Computed values

Calculations on NbO₈Sc₂Ta in P2, #3 with PBEsol yield a volume per atom of 11 Å³/atom. Calculations on a (110) slab of tetrataenite (FeNi) (5.2-Å-thick slab) with PBEsol yield a net magnetic moment μ of 1.7 μB per atom. With r2SCAN, we obtain for a (001) slab of Cu₂MnSn in Cmcm, #63 (4.3-Å-thick slab) a work function of 4.4 eV. With revPBE, we obtain for Al₃AsSb₂ in P3m1, #156 a computed largest gap near EF of 0.554 eV and a computed HOMO-LUMO energy gap ΔEHL of 0.554 eV.